Calculated properties

r2SCAN meta-GGA gives NaPr2RuO6 in P21/c a formation energy of -2.57 eV per atom.
r2SCAN meta-GGA gives Cu11O6 in No. 12 a formation energy of -0.48 eV per atom.
r2SCAN meta-GGA gives KLaMg4P4 in P2/c a formation energy of -1.03 eV per atom.
r2SCAN meta-GGA gives Na4SrSeI4 in No. 139 a formation energy of -1.63 eV per atom.
r2SCAN meta-GGA gives NaRuP in No. 129 (non-spin-polarized) a formation energy of -0.69 eV per atom.
r2SCAN+rVV10 predicts that K2PdI6 in P4/mnc has a formation energy of -0.85 eV per atom.
r2SCANh predicts that lutetium niobate in No. 13 has a formation energy of -3.44 eV per atom.
r2SCAN+U predicts that Li3Fe2InO6 in C2/m has a formation energy of -1.93 eV per atom.
r2SCAN meta-GGA gives LiSrAlAs2 in No. 26 a formation energy of -1.00 eV per atom.
r2SCAN meta-GGA gives Li2CaBi in Fm-3m a formation energy of -0.46 eV per atom.
DFT (PBE) predicts that ZnHfF6 in No. 163 has a formation energy of -3.21 eV per atom.
r2SCAN meta-GGA predicts that V2AlB2 in Cmmm has a formation energy of -0.66 eV per atom.
DFT (PBE) gives NaLaB8 in No. 65 a formation energy of -0.29 eV per atom.
r2SCAN meta-GGA gives CaPdSn in Pnma a formation energy of -0.84 eV per atom.
r2SCAN+rVV10 gives Hf3SnN in Pm-3m a formation energy of -0.80 eV per atom.
r2SCAN meta-GGA predicts that Li2SiAs2 in No. 72 has a formation energy of -0.49 eV per atom.
r2SCAN+U predicts that LaFeO2 in No. 166 has a formation energy of -2.43 eV per atom.
DFT (PBE) predicts that NaMnF4 in No. 2 has a formation energy of -2.58 eV per atom.
DFT (PBE) predicts that DyTl in No. 123 has a formation energy of -0.34 eV per atom.
DFT (PBE) gives V2GaSn2 in No. 64 a formation energy of -0.12 eV per atom.
r2SCAN meta-GGA predicts that CePd3Al5 in No. 63 has a formation energy of -0.74 eV per atom.
r2SCAN meta-GGA predicts that Cs2AuSn in No. 121 (non-spin-polarized) has a formation energy of -0.34 eV per atom.
r2SCAN+U gives rocksalt rubidium fluoride a formation energy of -2.88 eV per atom. In the lab, it shows a formation enthalpy of -2.847 eV/atom (298 K).
r2SCAN meta-GGA predicts that sodium orthoborate in No. 176 has a formation energy of -2.11 eV per atom.
r2SCAN+rVV10 predicts that protactinium oxytribromide in No. 12 has a formation energy of -2.27 eV per atom.
r2SCAN meta-GGA predicts that SmIn6Sb in No. 63 has a formation energy of -0.30 eV per atom.
r2SCAN meta-GGA predicts that Hf6W2C7 in No. 164 has a formation energy of -0.84 eV per atom.
r2SCAN meta-GGA gives V3Mn2Ge3O in No. 193 a formation energy of -0.64 eV per atom.
r2SCAN meta-GGA predicts that Tl2BrCl in No. 225 has a formation energy of -1.07 eV per atom.
r2SCAN meta-GGA gives CsAu2As in No. 227 a formation energy of -0.35 eV per atom.
r2SCAN+U predicts that Mg4Co2TiO8 in I4/mmm has a formation energy of -2.60 eV per atom.
r2SCAN+rVV10 gives Na2Ti2TeO8 in C2/m a formation energy of -2.43 eV per atom.